Calculated properties

CuCoGaF6 (P-31c) / r2SCAN+U / electron density of states mass: 0.53 m_e / effective density of conduction states at 300 K: 9.7e+18 per cm³ / distance to the next conduction band of its spin: 0.45 eV / hole mass: 17 m_e / hole density of states mass: 33 m_e / effective density of valence states at 300 K: 4.7e+21 per cm³
Na2ThBr6 (Pnnm) / r2SCAN+rVV10 / electron density of states mass: 26 m_e / effective density of conduction states at 300 K: 3.4e+21 per cm³ / distance to the next conduction band: 0.00 eV / hole mass: 4.5 m_e / hole density of states mass: 5.4 m_e / effective density of valence states at 300 K: 3.2e+20 per cm³